First-principles data

PBEsol run on Fe2Mn (I4/mmm) (remark: doubtful) finished: cell volume per atom = 10 Å3/atom
PET-OMat-S (machine-learned potential) run on ordered Hf0.5Ti0.5GeSi (110) surface (F222), 8.6 Å film finished: surface energy γ = 1.7 J/m²
PBE run on cubic hafnium(IV) nitride (I-43d), Ge dopant on a N site (Ge_N), 1 in 16 (remark: doubtful: it includes the strain energy of another functional's geometry) finished: ΔE_sub = 7.1 eV
GFN1-xTB (tight binding) run on Ga5AlP4As2 (P3m1) finished: arithmetic mean of the Voigt and Reuss shear moduli = 34.96 GPa, Hill Young's modulus E_H = 89.13 GPa, elastic stiffness coefficient c11 = 117.2 GPa, elastic stiffness coefficient c12 = 46.48 GPa, elastic stiffness coefficient c13 = 31.85 GPa, elastic stiffness coefficient c33 = 139.3 GPa